First-principles data

Formula	Symmetry	Case	Theory	Remark	Result	experiment
gray tin (tin)	-	-	PBEsol	-	bulk elastic modulus 42 GPa	bulk modulus = 42.5 GPa (semiconducting form)
monoclinic As₂Ga₆PSb₃	Pm	-	PBE	-	ΔHf -0.2 eV atom⁻¹	-
rhombohedral GaInMgO₄	R3m	(11-20) surface, 6.7 Å thick layer	LDA	doubtful: it includes the strain energy of another functional's geometry	surface energy σ 1.5 J/m2	-
orthorhombic CoGe₂RhV₂	Pmn2₁	(100) surface, 3.7 Å thick layer	vdW-DF-cx	-	vacuum work function 4.7 eV	-
Ge2Bi2Se2Te3	Cm	-	PBEsol	-	V/N 29 Å³/atom	-
cubic Cr₂NiSe₄	Fd-3m	-	LDA	doubtful	total magnetic moment per atom 0.6 μB per atom	-
tetragonal Cd₄SSeTe₂	P-42m	-	PBEsol	-	effective mass of electrons 0.05 mₑ	-
cubic NbRu₂Ti	Fm-3m	(110) surface, 8.7 Å thick layer	PBEsol	-	vacuum work function 4.5 eV	-